{"compound": "single cobalt adatom on the (111) surface of copper whose outermost layer is 25 at.% cobalt", "method": "PBEsol", "remark": "not checked against measurements; the added element's arrangement is assumed", "Ed (hopping, easiest direction) [eV]": 0.811, "exchange diffusion barrier with a surface atom [eV]": 1.379}